| Formula | Space group | Theory | Result |
|---|---|---|---|
| triclinic CsNp3O9 | P-1, no. 2 | r²SCAN+U | electrons per atom (filled shells, O 2p) 4.5; band centre from the valence band top (filled shells, O 2p) -2.93 eV |
| LiTlOs2O8 | C2/m | r2SCAN meta-GGA | electrons per atom (filled shells, O 2p) 4.7; band centre from the Fermi level (filled shells, O 2p) -4.99 eV |
| orthorhombic Fe4Ni5 | Immm, no. 71 | r2SCAN meta-GGA | electrons per atom (filled shells, Fe 3d) 6.7; band centre from the Fermi level (filled shells, Fe 3d) -3.24 eV; electrons per atom (filled shells, Ni 3d) 8.8; band centre from the Fermi level (filled shells, Ni 3d) -2.45 eV |
| monoclinic BiInO6Sr2 | P21/c, no. 14 | r2SCAN meta-GGA | electrons per atom (filled shells, Bi 6s) 1.0; band centre from the valence band top (filled shells, Bi 6s) -8.32 eV; electrons per atom (filled shells, Bi 6p) 1.1; band centre from the valence band top (filled shells, Bi 6p) -3.55 eV; electrons per atom (filled shells, In 5s) 0.6; band centre from the valence band top (filled shells, In 5s) -4.89 eV |
| orthorhombic K2MoO6P | Fmm2, no. 42 | r²SCAN+U | electrons per atom (filled shells, K 3p) 6.0; band centre from the valence band top (filled shells, K 3p) -12.66 eV; electrons per atom (filled shells, Mo 4d) 3.6; band centre from the valence band top (filled shells, Mo 4d) -4.12 eV; electrons per atom (filled shells, P 3p) 1.0; band centre from the valence band top (filled shells, P 3p) -6.28 eV |
| La3Pt2Sn7 | Cmmm | r2SCAN meta-GGA | electrons per atom (filled shells, La 5d) 2.2; band centre from the Fermi level (filled shells, La 5d) -2.46 eV; electrons per atom (filled shells, La 4f) 0.2; band centre from the Fermi level (filled shells, La 4f) -1.38 eV; electrons per atom (filled shells, Pt 5d) 9.0; band centre from the Fermi level (filled shells, Pt 5d) -3.93 eV |
| monoclinic Ca3PtSn3 | C2/m, no. 12 | r2SCAN meta-GGA | electrons per atom (filled shells, Pt 5d) 9.2; band centre from the Fermi level (filled shells, Pt 5d) -3.25 eV; electrons per atom (filled shells, Sn 5s) 1.6; band centre from the Fermi level (filled shells, Sn 5s) -7.43 eV; electrons per atom (filled shells, Sn 5p) 3.5; band centre from the Fermi level (filled shells, Sn 5p) -2.29 eV |
| monoclinic CuHoO8W2 | P2/c, no. 13 | r2SCAN meta-GGA | electrons per atom (filled shells, Ho 5d) 1.1; band centre from the valence band top (filled shells, Ho 5d) -5.82 eV; electrons per atom (filled shells, Cu 3d) 9.7; band centre from the valence band top (filled shells, Cu 3d) -0.80 eV; electrons per atom (filled shells, W 5d) 3.1; band centre from the valence band top (filled shells, W 5d) -6.65 eV |
| trigonal InPt2Se3 | P-3m1, no. 164 | r2SCAN meta-GGA | electrons per atom (filled shells, Pt 5d) 8.7; band centre from the Fermi level (filled shells, Pt 5d) -4.21 eV; electrons per atom (filled shells, In 5s) 1.6; band centre from the Fermi level (filled shells, In 5s) -4.90 eV; electrons per atom (filled shells, In 5p) 1.4; electrons per atom (filled shells, Se 4p) 4.3 |
| triclinic Fe2Sn13 | P-1, no. 2 | r2SCAN meta-GGA | electrons per atom (filled shells, Fe 3d) 7.0; band centre from the Fermi level (filled shells, Fe 3d) -2.13 eV; electrons per atom (filled shells, Sn 5s) 1.5; band centre from the Fermi level (filled shells, Sn 5s) -7.11 eV; electrons per atom (filled shells, Sn 5p) 2.5; band centre from the Fermi level (filled shells, Sn 5p) -3.05 eV |
| monoclinic Ge6La2Mg | C2/m, no. 12 | r2SCAN meta-GGA | electrons per atom (filled shells, Ge 4p) 2.8; band centre from the Fermi level (filled shells, Ge 4p) -3.05 eV |
| trigonal Ba3Fe2O8Zr | P-3m1, no. 164 | r²SCAN+U | electrons per atom (filled shells, O 2p) 5.2; band centre from the valence band top (filled shells, O 2p) -2.02 eV |
| Tutton salt Tl2Mn(SO4)2·6H2O | - | r²SCAN+U+rVV10 | electrons per atom (filled shells, Tl 6s) 2.0; band centre from the valence band top (filled shells, Tl 6s) -3.39 eV; electrons per atom (filled shells, Tl 6p) 0.5; band centre from the valence band top (filled shells, Tl 6p) -4.25 eV; electrons per atom (filled shells, Mn 3d) 5.2; band centre from the valence band top (filled shells, Mn 3d) -1.93 eV |
| monoclinic Ba2LaNbO6 | P21/c, no. 14 | r2SCAN meta-GGA | electrons per atom (filled shells, Nb 4d) 2.5; band centre from the valence band top (filled shells, Nb 4d) -2.98 eV; electrons per atom (filled shells, O 2p) 5.0; band centre from the valence band top (filled shells, O 2p) -1.46 eV |
| orthorhombic Eu2O7SbV | Ima2, no. 46 | r2SCAN meta-GGA | electrons per atom (filled shells, Eu 5d) 1.0; band centre from the Fermi level (filled shells, Eu 5d) -4.66 eV; electrons per atom (filled shells, Eu 4f) 6.5; band centre from the Fermi level (filled shells, Eu 4f) -0.95 eV; electrons per atom (filled shells, V 3d) 3.0; band centre from the Fermi level (filled shells, V 3d) -3.78 eV |
| rhombohedral H4STm2 | R-3m, no. 166 | r2SCAN meta-GGA | electrons per atom (filled shells, Tm 5d) 2.0; band centre from the valence band top (filled shells, Tm 5d) -4.37 eV; electrons per atom (filled shells, H 1s) 1.2; band centre from the valence band top (filled shells, H 1s) -4.54 eV; electrons per atom (filled shells, S 3p) 4.7; band centre from the valence band top (filled shells, S 3p) -3.92 eV |
| C10H8Br2N2Zn | C2/c | r²SCAN+rVV10 | electrons per atom (filled shells, C 2p) 2.8; band centre from the valence band top (filled shells, C 2p) -5.15 eV; electrons per atom (filled shells, Br 4p) 5.7; band centre from the valence band top (filled shells, Br 4p) -0.97 eV |
| Li3Sr2US6 | C2/m | r2SCAN meta-GGA | electrons per atom (filled shells, U 6d) 2.7; electrons per atom (filled shells, U 5f) 2.8; band centre from the valence band top (filled shells, U 5f) -0.86 eV; electrons per atom (filled shells, S 3p) 5.0; band centre from the valence band top (filled shells, S 3p) -1.89 eV |
| CuAu2GeTe4 | I-4 | r²SCAN+rVV10 | electrons per atom (filled shells, Cu 3d) 9.8; band centre from the Fermi level (filled shells, Cu 3d) -2.67 eV; electrons per atom (filled shells, Au 5d) 9.7; band centre from the Fermi level (filled shells, Au 5d) -4.15 eV; electrons per atom (filled shells, Ge 4s) 1.5; band centre from the Fermi level (filled shells, Ge 4s) -9.31 eV |
| Ca6GaSb2 | P-62m | r²SCAN+rVV10 | electrons per atom (filled shells, Ga 4s) 1.6; band centre from the Fermi level (filled shells, Ga 4s) -6.02 eV; electrons per atom (filled shells, Ga 4p) 3.9; band centre from the Fermi level (filled shells, Ga 4p) -1.29 eV; electrons per atom (filled shells, Sb 5s) 1.8; band centre from the Fermi level (filled shells, Sb 5s) -9.68 eV |
| monoclinic NiTe4V2 | C2/m, no. 12 | r2SCAN meta-GGA | electrons per atom (filled shells, Te 5p) 4.5; band centre from the Fermi level (filled shells, Te 5p) -3.21 eV |
| monoclinic Ga3La3Pt8 | C2/m, no. 12 | r2SCAN meta-GGA | electrons per atom (filled shells, La 5d) 2.0; band centre from the Fermi level (filled shells, La 5d) -3.28 eV; electrons per atom (filled shells, La 4f) 0.2; band centre from the Fermi level (filled shells, La 4f) -2.40 eV; electrons per atom (filled shells, Pt 5d) 9.0; band centre from the Fermi level (filled shells, Pt 5d) -3.28 eV |
| monoclinic Ag5Zn2 | C2/c, no. 15 | r2SCAN meta-GGA | electrons per atom (filled shells, Ag 4d) 9.9; band centre from the Fermi level (filled shells, Ag 4d) -5.06 eV; electrons per atom (filled shells, Zn 3d) 10; band centre from the Fermi level (filled shells, Zn 3d) -7.73 eV |
| Ti2NbMo | F-43m | r2SCAN meta-GGA | electrons per atom (filled shells, Ti 3d) 2.8; band centre from the Fermi level (filled shells, Ti 3d) -1.36 eV; electrons per atom (filled shells, Nb 4d) 4.4; band centre from the Fermi level (filled shells, Nb 4d) -1.76 eV; electrons per atom (filled shells, Mo 4d) 5.4; band centre from the Fermi level (filled shells, Mo 4d) -1.77 eV |